First-principles data

## In₂O₃ in the amorphous phase, In atom (bonded to 5 O; 3.97 Å from the defect) at interstitial H (charge -1; as H on metal; nearest metals In at 1.9 Å, In at 2.0 Å, In at 2.8 Å, In at 2.8 Å and In at 3.3 Å)
r²SCAN results
remark: not checked against measurements; a learned potential made the glass; usually not the lowest form at this charge; without the cell's charged background, about 0.2 eV higher per unit of positive charge; with the core hole its sign may differ
initial-state contribution to the In 1s binding energy shift from the average over In atoms in the defect-free film: 0.05 eV
In 1s BE shift (initial state only, same atom, defective minus pristine): -0.04 eV

## Ge-Ge bond oxidation by aqueous H₂O₂ in wet etching of germanium (modeled as a GeH₂(OH)-GeH₃ cluster), explicit solvation by 3 further H2O, 1 mol/L etchant, a pathway other than the lowest identified, oxidation proceeding in one step
ωB97M-V/C-PCM//B3LYP-D4 results
remark: this method missed its lab check; probably too high, as this functional overestimates saddles with a long O-O bond; ωB97M-V's barriers for Ge and SiGe are far above those from measured etch rates
activation free energy at 25 °C (largest rise from the reactants or any earlier minimum): 166.9 kJ/mol

## single Ru adatom at a B step of stepped Ru(0001) (triangular microfacet, every third step-edge site being Zn)
transition-state theory on r²SCAN+rVV10 with PBEsol's prefactor results
remark: this method missed its lab check on barriers; the program warned about an electronic state; functionals disagree on its spin; the slab's magnetism may be an artefact; the added element's arrangement is assumed
k_hop,down per path (T = 25 °C): 0.16 s⁻¹
k_hop,down per path (T = 100 °C): 73 s⁻¹
k_hop,down per path (T = 250 °C): 79000 s⁻¹
k_hop,down per path (T = 400 °C): 3.8e+06 s⁻¹

## otherwise H-covered AlN(0001), reaction Ga(CH3)3(g) + NH2* → NH(Ga(CH3)2)* + CH4(g) (exchange with a surface group; the two bonds swap partners) at a surface Al atom, H on three top atoms in four, a neighbouring Al bears H, 1.00 nm² cell
r²SCAN+rVV10 results
remark: not checked against measurements; the surface rearranged as it relaxed
adsorption energy of the reactant before it reacts (negative values mean binding): -0.53 eV
net reaction energy including product desorption, from separated reactants to separated products: -1.33 eV
energy of the adsorbed products relative to the separated reactants, before desorption: -1.87 eV
desorption energy of the volatile product: 0.54 eV

## methylated a-SiO₂ representing SiOCH, with surface densities of 2.8 nm⁻² for Si-CH₃ and 1.4 nm⁻² for OH, reaction O-H* + MoO2Br2 → O-MoO2Br* + HBr, 1.45 nm² supercell
r²SCAN+rVV10 results
remark: not checked against measurements; one patch of a glass that a learned potential made; the slab may have a lower form
reaction energy from the separated reactants to the adsorbed products: -0.32 eV
net reaction energy with reactants and products at infinite separation: 0.00 eV
ΔE_des (gaseous product): 0.32 eV

## GaN, Cu_Ga, total spin moment of 2 μB in the 0 charge state and 1 μB in the -1 charge state
DD-r²SCAN results
remark: such values missed their lab check
vertical PL energy, conduction band electron captured by the defect at q = 0: 1.96 eV
vertical photoionisation energy for electron release from charge state -1: 2.86 eV
vertical photoluminescence energy for hole capture at charge -1: 0.83 eV
Franck-Condon photoionization energy for hole release from charge 0: 1.73 eV

## an adlayer of atomic Br on Mo(110), 1.12 nm² cell
r²SCAN+rVV10//rev-vdW-DF2 results
average formation energy per adsorbate with respect to Br₂ gas, 8.0 adsorbates/nm²: -2.76 eV
average formation energy per adsorbate with respect to Br₂ gas, 8.9 adsorbates/nm²: -2.60 eV
average formation energy per adsorbate with respect to Br₂ gas, 10.7 adsorbates/nm²: -2.24 eV

## the reaction AlH(CH3)Cl* → Al(CH3)Cl* + H* on Al-terminated θ-CuAl2(001)
r²SCAN+rVV10//rev-vdW-DF2 results
remark: this method puts whole depositions too far uphill
reaction energy for separately adsorbed reactants and products: 0.39 eV

## vacuum-separated Hf₀.₅Zr₀.₅O₂ (001) slab containing 2 cation planes and constructed from the non-centrosymmetric orthorhombic structure (space group Pca2_1), polar axis along c, alternating Hf and Zr planes, 1 OH⁻ adsorbed on the positive surface and 1 H⁺ on the negative surface per 26 Å² cell
PBEsol on r²SCAN+rVV10 geometries results
remark: not checked against measurements; it may have no barrier to the lower form; sensitive to the arrangement of H; only metastable
vacuum level difference between the polar faces (positive minus negative): 0.41 eV

## TiBr₄ + SiH₄ → Ti(SiH₃)Br₃ + HBr (silylation, gas phase)
transition-state theory with Eckart tunneling on PW6B95-D3(BJ)//ωB97X-D3(BJ) results
remark: not checked against measurements
log10 of the high-pressure-limit rate constant (cm³ molecule⁻¹ s⁻¹) at 100 °C: -38.2
log10 of the high-pressure-limit rate constant (cm³ molecule⁻¹ s⁻¹) at 200 °C: -32.6
log10 of the high-pressure-limit rate constant (cm³ molecule⁻¹ s⁻¹) at 300 °C: -29.0
log10 of the high-pressure-limit rate constant (cm³ molecule⁻¹ s⁻¹) at 400 °C: -26.3

## an isolated pair of neutral H and Co atoms, lowest electronic state found
scalar-relativistic r²SCAN results
energy of the second-lowest electron configuration found relative to the lowest at r = 0.5 Å: 0.20 eV
energy of the second-lowest electron configuration found relative to the lowest at r = 0.6 Å: 0.21 eV
energy of the second-lowest electron configuration found relative to the lowest at r = 0.7 Å: 0.10 eV
energy of the second-lowest electron configuration found relative to the lowest at r = 0.8 Å: 0.07 eV
energy of the second-lowest electron configuration found relative to the lowest at r = 0.9 Å: 0.02 eV
energy of the second-lowest electron configuration found relative to the lowest at r = 1 Å: 0.05 eV

## acidic hydrolysis of SiCl(OH)₂-Cl with H₃O⁺ in aqueous solution (Si–Cl bond scission), associative pathway, 3 additional explicit waters, etchant concentration 1 mol/L
ωB97M-V/SMD//B3LYP-D4 results
remark: this method missed its lab check; probably too high, as the hydronium must stay beside the bond
activation free energy at 25 °C (largest rise from the reactants or any earlier minimum): 66.5 kJ/mol
log10 of the Eyring rate constant per bond (s⁻¹) at 25 °C and 1 M etchant: 1.2
log10 of the dilute-limit bimolecular TST rate constant per bond in M⁻¹ s⁻¹ at 25 °C: 1.2